tetragonal Ti₂GeSi₃ (space group P4/mmm) (on the lattice of W2GeSi3) was studied in BEEF-vdW, where its density of states within about 0.4 eV of the Fermi energy equals 0.872 states/eV per atom.